First-principles data

compound, space group, theory, density of states within about 0.2 eV of the Fermi level [states/eV per atom]
orthorhombic Pd5Ti, "Cmmm, no. 65", mBEEF, 0.557